DFT results

crystal & symmetry & case & method & remark & result \\
\hline
a-InGaZnO (In:Ga:Zn = 10:1:1) & - & O atom (of a hydroxyl; neighbours In at 2.15 Å (which has 5 O), In at 2.16 Å (5 O), In at 2.33 Å (6 O); H at 0.968 Å; 0.97 Å from the defect) at interstitial H (charge +1; as a hydroxyl; nearest metals In at 2.7 Å, In at 2.7 Å, In at 2.9 Å, Zn at 3.1 Å and In at 3.1 Å) & r2SCAN & not checked against measurements; a learned potential made the glass; without the cell's charged background, about 0.2 eV higher per unit of positive charge; with the core hole its sign may differ & O 1s binding energy shift in the initial-state approximation, relative to the O mean in the pristine film 1.05 eV; O 1s binding energy shift in the initial-state approximation, relative to the same atom without the defect 1.67 eV \\
F-exchanged Ge(100)-(2×1):H (one H per dimer atom) with 4.7 H per nm² converted to F & - & surface area of 1.28 nm² per cell & r²SCAN+rVV10 & - & number of back bonds broken in the simulation cell 0 \\
O vacancy capturing one H in amorphous Sn-Zn-O (Sn:Zn = 2:1) & - & E$_F$ − E$_{CBM}$ = 0, vs. ½O$_2$ and ½H$_2$ & r2SCAN & a learned potential made the glass; not checked against measurements; some of its traps are shallow in r2SCAN, and may ionise in a larger cell; at some sites another trap is over 1 eV lower & formation energy standard deviation among defect sites, charge -1 0.81 eV \\
otherwise H-covered 3C-SiC(001)-2×1 & - & reaction C2H2(g) → C2H2* (addition to dangling bonds; one C atom bonds to the bare site) at a bare Si atom, a neighbouring Si bears H, 1.52 nm² cell & ωB97M-V//r²SCAN+rVV10 & r2SCAN+rVV10 missed its lab check on barriers & activation barrier from the adsorbed state 0.20 eV; E$_{TS}$ relative to separated reactants -0.01 eV; reverse activation energy 1.04 eV; overall barrier height, largest energy difference between any state and a later, higher one 0.20 eV \\
aqueous AlCl₂(H₂O)-PH₂ + HCl reaction (Al–P cleavage, AlP cluster model) & - & 3 further explicit waters, etchant at 1 mol/L, its parts already together, a path on which the metal first binds the new group & ωB97M-V/SMD//B3LYP-D4 & this method missed its lab check; includes the metal's uptake of water; the metal may hold too few waters & ΔG$_{RC}$ relative to isolated reactants (T = 25 °C) 4.9 kJ/mol; G$_{rel}$ of the first TS (H transfer) at 25 °C, referenced to the free reactants 22.5 kJ/mol; relative Gibbs free energy of INT1 vs. separated reactants (bond intact, no new non-water group on the metal, 25 °C) -99.3 kJ/mol; free energy of the second transition state (formation of the Al–Cl bond) relative to the isolated reactants at 25 °C -47.0 kJ/mol; free energy of intermediate 2, with the bond unbroken and a new non-aqua ligand on the metal centre, relative to the isolated reactants at 25 °C -80.1 kJ/mol; TS3 free energy vs. free reactants (Al-P bond rupture, 25 °C) -79.7 kJ/mol \\
SiO$_2$(101) (α-cristobalite, 4.9 single silanols/nm²) & - & reaction O-Si(SiCl3)Cl2* + H2 → O-SiH(SiCl3)Cl* + HCl (co-reactant's ligand exchange; following O-H* + Si2Cl6 → O-Si(SiCl3)Cl2* + HCl; the grafted Si is bonded to one O of the surface; SiCl3 = trichlorosilyl), in-plane supercell area of 1.63 nm² & HSE06-D3(BJ)//r²SCAN+rVV10 & r2SCAN+rVV10 missed its lab check on barriers & E$_a$ (from the adsorbed state) 1.99 eV; TS energy relative to isolated reactants 1.90 eV; transition-state energy relative to the adsorbed products 1.24 eV; overall energy barrier including desorption (largest rise from any state to a subsequent one) 1.99 eV \\
breakdown of CHCCHC already adsorbed on rhodium (100) into CHCCH* and adsorbed C & - & - & rev-vdW-DF2 & not checked against measurements & energy of reaction with all species adsorbed separately -0.34 eV \\
amorphous InZnO_x (In/Zn = 2/1) & - & O atom (bonded to 3 In and 1 Zn; 3.51 Å from the defect) at an O vacancy with one H 2.7 Å away (charge -1; as H on metal; the missing O was bonded to 3 In and 1 Zn; the metals nearest to the vacant site are In at 1.5 Å, In at 2.1 Å, Zn at 2.2 Å, In at 2.4 Å and In at 3.7 Å) & LAK on r²SCAN geometries & such values missed their lab check; a learned potential made the glass; it may ionize in a larger cell; metals trap two of the electrons, and in HSE06 such forms are almost never as stable as charge +1 & oxygen-17 quadrupolar coupling C_Q -1.16 MHz \\
the gas-phase silylation Rh(EtCp)(cod) + SiH4 → Rh(SiH3)(cod) + EtCpH & - & EtCpH: 1-ethylcyclopentadiene, cod: 1,5-cyclooctadiene & r²SCAN-D4//ωB97X-D3(BJ) & not checked against measurements & ΔH$_{rxn}$ at 298 K 171.8 kJ/mol \\
initially bare monoclinic HfO2(-111), then modified (O replaced by 2 Cl: 1.5 per nm²) & - & recoil ejection of HfCl from the surface, kick along the outward normal to the group HfCl as a whole with ligands that it shared with its neighbours, which has 6 Hf-O, 1 Hf-Cl and 1 Cl-Hf bonds to the surface and whose Hf lies 2.49 Å below the highest atom, 1.31 nm² cell at 0 K & r2SCAN & - & pre-kick mean Hf-O bond length to the surface 2.13 angstrom; hafnium–chlorine bond length to the surface before the kick 3.41 angstrom; chlorine–hafnium bond length to the surface before the kick 2.54 angstrom; Hf–Cl distance inside the group before the recoil kick 2.63 angstrom; summed Bader atomic charges of the moiety before the momentum kick 1.92 e; q$_{Bader}$ of the kicked Hf (before the kick) 2.60 e \\
zinc blende AlAs & F$\bar{4}$3m & Ta on the Al site (Ta$_\text{Al}$), net charge +2 e & PBEsol & from a small supercell, whose images affect the defect strongly & d(Ta–As) for the 4 closest As atoms 2.47 angstrom; Ta–As bond-stretching stiffness for each of the 4 As atoms closest to Ta 10.1 eV/Å² \\
cubic CoAl & Pm$\bar{3}$m & anti-site disordering, LRO parameter S = 0.51 (S = 1 ordered, S = 0 random), ferromagnetic starting moments, static lattice, direction-averaged, two-current model with spin channels in parallel & r²SCAN + Kubo-Greenwood on PBEsol geometries & not checked against measurements; spin mixing could raise it; functionals differ widely on it; a cell changed shape, which a film might not allow; this functional tends to overestimate metals' moments & electrical resistivity in the T → 0 limit 94.4 μΩ-cm \\
cubic GaAs & - & vanadium on the Ga site, charge 0, spin 1, about Td symmetry, nucleus: Ga with 4 As at 2.45 to 2.46 Å, 4.02 Å from the atom with the most spin, mean of 12 alike & HSE06 & the isotropic part lacks core polarization & ⁶⁹Ga A-tensor eigenvalue of least magnitude 22.8 MHz; gallium-69 hyperfine parameter along the principal axis of second-strongest coupling 22.9 MHz; principal value of A(⁶⁹Ga) with the greatest magnitude 25.5 MHz \\
vapor-phase conversion of Al(CH$_3$)$_3$ to Al(CH$_3$C(O)O)(CH$_3$)$_2$ by protonolysis with CH$_3$C(O)OH (byproduct CH$_4$) & - & - & r²SCAN-D4//ωB97X-D3(BJ) & - & ΔH$_{rxn}$ at 298 K -227.5 kJ/mol \\
LaCl3(10-10) & - & reaction La(PEt3)* + PEt3(g) → La(PEt3)2* at a top La atom (originally bonded to 8 Cl), 1.96 nm² cell & ωB97M-V//r²SCAN+rVV10 & not checked against measurements; a state may be metastable & reaction energy of ligand uptake -0.46 eV \\
O$_3$ adsorbed on fluorinated monoclinic ZrO$_2$(001) with 7.5 bridging F per nm² & - & coverage 0.93 × 10¹⁴ cm⁻², molecular state & ωB97M-V//r²SCAN+rVV10 & not checked against measurements & binding energy to the surface (negative if bound) -0.55 eV \\